Cu$_2$Mg$_{11}$S$_{12}$ in #166 by DD-r²SCANH with spin-orbit coupling -> excess of the least direct gap over the band gap by DD-r2SCANH 0.30 eV
In$_{0.25}$Ga$_{0.75}$As$_{0.75}$Sb$_{0.25}$/Al$_{0.5}$Ga$_{0.5}$As$_{0.4375}$Sb$_{0.5625}$, (001) orientation, at the in-plane lattice constant of InP by HSE06+SOC -> electron barrier from the first layer into the second 0.796 eV, hole barrier from the first layer into the second 0.0575 eV, calculated first layer's gap 0.534 eV, calculated second layer's gap 1.39 eV
PtS$_2$(0001)/BaMg$_2$Sb$_2$(0001) junction by r²SCAN+rVV10 -> work of separation 0.523 J/m², shortest distance across 2.61 Å, interface dipole 0.937 eV
YCu$_5$(0001) on hexagonal BN(0001) by r²SCAN+rVV10 with HSE06 band edges (remark: this method failed a lab check: a barrier's change between two metals on one substrate) -> electron barrier 2.17 eV, hole barrier 3.35 eV
CaF$_2$(111) on a CaMoO$_4$(112) substrate by r²SCAN+rVV10 with HSE06 band edges -> valence offset (film less substrate) -0.874 eV, conduction offset (film less substrate) 3.80 eV
Mo(110)/FeAl$_3$Si$_2$(110) junction by r²SCAN+rVV10 -> work of separation 3.87 J/m², shortest distance across 2.47 Å, contact potential 0.255 eV
Fm-3m Li3Sb(110) on P213 OsSi(110) by r²SCAN+rVV10 -> work of separation 2.02 J/m², shortest distance across 2.46 Å, interface dipole -1.68 eV
In(101)/NiTiO$_3$(0001) junction by r²SCAN+rVV10 (remark: this method failed a lab check: work of separation) -> work of separation 1.06 J/m²
KTO (KTaO$_3$) in #148 by r²SCAN -> density 5.85 g/cm³, energy above competing phases 49 meV/atom, cohesive energy 6.34 eV/atom [experiment: KTaO3 (perovskite type, Pm-3m): density = 7.013 g/cm³ (X-ray cell volume)]
CaTiO$_3$(001)/CuInS$_2$(110) junction by r²SCAN+rVV10 -> work of separation 1.10 J/m², shortest distance across 2.19 Å, interface dipole -1.09 eV
Ag$_3$Sn(100) on CaNb$_2$O$_6$(100) by r²SCAN+rVV10 with HSE06 band edges (remark: this method failed a lab check: a barrier's change between two metals on one substrate) -> electron barrier 2.01 eV, hole barrier 3.27 eV
P63/mmc Ti2GaN(0001) on F-43m ZnS(110) by r²SCAN+rVV10 -> shortest distance across 2.42 Å, interface dipole 0.817 eV
YSi(010) on MoSe$_2$(0001) by r²SCAN+rVV10 with HSE06 band edges (remark: this method failed a lab check: a barrier's change between two metals on one substrate) -> electron barrier 0.403 eV, hole barrier 0.998 eV
HfSe$_2$(0001) on a CrCl$_3$(0001) substrate by r²SCAN+rVV10 with HSE06 band edges -> valence offset (film less substrate) 2.34 eV, conduction offset (film less substrate) -0.570 eV
TaS$_2$/monolayer antimonene contact by r²SCAN+rVV10 with HSE06 band edges (remark: this method failed a lab check: a barrier's change between two contacts, against spectra) -> electron barrier 1.64 eV, hole barrier -0.175 eV
Co$_2$FeAl(111)/MgSb$_2$O$_6$(001) junction by r²SCAN+rVV10 -> shortest distance across 1.81 Å, interface dipole -0.961 eV